According to PBE+rVV10L, HfMoSe4 in P4/mmm has a magnetization M of 0.33 μ_B/atom.

At the GGA-PBEsol level, a 2D form of HfTiMoS6 (on the lattice of HfSnMoS6) shows a magnetization M of 0.22 μ_B/atom.

At the PW91 level, CoPtAl in P3m1 shows a magnetization M of 0.25 μ_B/atom.

At the PBE+U level, Na2Co5Ge4O14 in P-1 shows a magnetization M of 0.12 μ_B/atom.

At the GGA-PBE level, MnCoPd3Ni3 in P-4m2 (+0.5% biaxial strain in the (001) plane) shows a magnetization M of 1.07 μ_B/atom.

At the GGA-PBE level, Mn2TlP3 in P-6m2 (at 9 GPa) shows a magnetization M of 0.30 μ_B/atom.

At the GGA-PBE level, Co2PtPdNi4 in Pmmm shows a magnetization M of 0.89 μ_B/atom.

At the GGA-PBE level, MnFeNi2 in Pmmm (+2% biaxial strain in the (100) plane) shows a magnetization M of 1.89 μ_B/atom.

According to TPSS, Pb2NbRuO6 in P4/mmm has a magnetization M of 0.11 μ_B/atom.

According to AM05, Fe6PtAu in P4/mmm has a magnetization M of 2.03 μ_B/atom.

At the rev-vdW-DF2 level, ordered FeSe0.5Te0.5 in P4mm shows a magnetization M of 0.87 μ_B/atom.

According to revPBE, PtFe5 in P-3m1 (on the lattice of PtCu5) has a magnetization M of 2.22 μ_B/atom.